First-principles data

boron monoselenide (BSe) (P63/mmc, hexagonal) was studied in PET-OMat-S (machine-learned potential) (remark: doubtful: it includes the strain energy of another functional's geometry), where its E − E(R-3m) equals 1229 meV per atom.
Within r²SCAN+SOC, Hf4Mo (C2/m) (remark: doubtful: it includes the strain energy of another functional's geometry) is found to have an E − E(R-3m) of 13.82 meV per atom.
Na2O (P63/mmc) was studied in HSE06 (remark: doubtful: it relaxed to a cell whose proportions differ from the given one's by over 8%), where its E − E(R-3m) equals 69.36 meV per atom.
boron monosulfide (BS) (P63mc, hexagonal) was studied in SevenNet-l3i5 (machine-learned potential) (remark: doubtful: it includes the strain energy of another functional's geometry), where its E − E(R-3m) equals 923.3 meV per atom.